DFT results

PBEsol gives La$_{3}$Cu$_{4}$Al$_{2}$In$_{2}$ [Fmm2] a density of 6.825 g/cm³, a mean distance to the nearest neighbour of 2.631 Å, a lattice constant a of 10.71 Å, a lattice constant b of 11.12 Å, a lattice constant c of 7.797 Å and a mean distance from Al to its 4 nearest neighbours of 2.502 Å.
r2SCAN+SOC predicts that Sr-site Ba (BaSr) (next to 4 Sn and 12 Zn) in Sr$_{2}$Zn$_{5}$Sn$_{3}$ [Cmm2] (1 in 6) (remark: doubtful: it includes the strain energy of another functional's geometry) has a substitution energy of -0.06 eV.